the study of adsorption in BEEF-vdW (on RPBE's structures) predicts that the (110) CuAl2-type iron digermanide surface has a BEEF-vdW ensemble spread of the H* binding energy of 0.17 eV, a BEEF-vdW ensemble spread of the N* binding energy of 0.26 eV and a σ_BEEF-vdW(ΔE_ads(H) − ΔE_ads(N)) of 0.35 eV.

r2SCAN gives the zirconium tin oxide Zr3SnO8 (space group P-1) a ρ of 6.07 g/cm³, a ΔE vs. competing phases of 41 meV per atom and an atomization energy per atom of 6.82 eV/atom.

r2SCAN predicts that the (10-13) face of Hf2Rh3Cd intermetallic (space group P-3m1) has a WF of 4.34 eV.

r2SCAN gives orthorhombic copper cadmium germanium sulfide an electron DOS mass of 0.16 m_0, a DOS effective mass m_d* for holes of 1.23 m_0, a closest approach in energy of the next band to the lowest conduction band in the vicinity of the CBM of 0.61 eV, an electron effective mass in the lightest direction of 0.16 m_0, a heaviest principal electron mass of 0.18 m_0 and a magnitude of the exchange splitting of the conduction band edge of 0.00 eV.

LDA predicts that Hf3BN2 (space group Immm) has a theoretical bandgap energy of 0.00 eV.

r2SCAN+rVV10 gives ordered Zr0.5Ti0.5Te2 (space group P2/m) a direction-averaged CLTE at room temperature (full QHA with r2SCAN) of 19.8 ppm/°C and a r²SCAN fraction of the positive part of CTE(300 K) compensated by modes with γ_i < 0 of 0.00 %.

r2SCAN+rVV10 gives the (010) face of lanthanum gallium nitride La2GaN3 (space group C2/c) a surface energy σ of 1.29 J/m^2.

r2SCAN gives the zirconium osmium germanide ZrOsGe (space group P-62m) a heat of formation of -0.69 eV/atom.

r2SCAN predicts that the (0001) face of cesium copper sulfide CsCu3S2 (space group P-3m1) has a surface energy σ of 0.25 J/m^2.

r2SCAN+rVV10 gives Al7Ga8Ag16DyTe32 (space group I-4) (remark: 4f moments left out) a net spin moment of 0.00 Bohr magnetons per atom.

r2SCAN predicts that the (013) face of Ba3Pt4Bi4 intermetallic (space group Immm) (remark: perhaps lowered by a distortion) has a surface energy σ of 0.49 J/m^2.

r2SCAN predicts that the zirconium indium carbide Zr5In2C3 (space group R-3m) has a heat of formation of -0.88 eV/atom.

r2SCAN predicts that Fe3Co intermetallic (space group P4/mmm) has an atomic volume of 11.5 A^3/atom.

PBEsol predicts that Ge3TeSe2 (space group P-3m1) has a Wulff area fraction of the main facet family of 85 % and a degree of elongation of the equilibrium particle shape of 1.

PET-OMAD, anharmonic (SCPH), static frequency at 300 K, on a structure that the potential relaxed and DFT didn't gives the barium zirconium nitride BaZrN2 (space group P4/nmm) (temperature: 300) a static SCPH frequency of the lowest zone-center optical mode at room temperature using an MLIP of 79 cm^-1.

DD-RSH-CAM with spin-orbit coupling gives Ga4SnO8 (space group C2/m) a theoretical lowest direct band-to-band transition energy minus band gap in DD-RSH-CAM of 0.05 eV.

r2SCAN gives the hafnium titanium oxide Hf2TiO6 (space group Pbcn) an atomic volume of 11.4 A^3/atom.

a learned potential, on a structure that the potential relaxed and DFT didn't gives ZrGe (space group Fm-3m) a MLIP-relaxed volume (no DFT relaxation) of 20.05 A^3/atom, a MLIP formation energy (MLIP-relaxed structure, no DFT relaxation) of -0.786 eV/atom and an energy relative to competing phases from a machine-learning potential, on a geometry optimized with the potential but not with DFT of 82 meV per atom.

r2SCAN gives a neutral oxygen vacancy in ordered Sr0.2Ca0.8O (space group C2/m) a change in net magnetic moment per vacancy of 0.00 μ_B.

HSE06 gives the indium tin oxide In4Sn3O12 (space group P-1) a theoretical bandgap energy of 2.83 eV. In experiments on In4Sn3O12 (phase not stated), the optical gap is 3.5 eV (film, 1e+21 carriers per cm³, 298 K, rough value, sputtered at room temperature, degenerate n-type, optical transmission).

HSE06 predicts that the gadolinium titanium oxide Gd2TiO5 (space group Pnma) has a theoretical E_g^dir of 5.25 eV.

RPBE gives the (102) surface of WGe2 (space group Pnma) a WF of 4.32 eV.

r2SCAN gives kotoite-type trinickel diborate a ρ of 4.91 g/cm³, a ΔE vs. competing phases of -9 meV per atom and an atomization energy per atom of 5.76 eV/atom.

r2SCAN gives the (212) surface of FeNiPt2 (space group P4/mmm) a WF of 4.82 eV.